Simulation summary

Task: estimate the DFT (LDA) result for polar orthorhombic (Pca21) Hf0.5Zr0.5O2 ((111) film at +1% biaxial strain, one quasi-random Hf16Zr16O64 cell, single domain, axis 1 the long one and 3 along the polarization as counted from fluorite) (remark: not checked against measurements).
Answer: C11 393 GPa, C22 400 GPa, C33 386 GPa, C23 131 GPa, C13 121 GPa and C12 154 GPa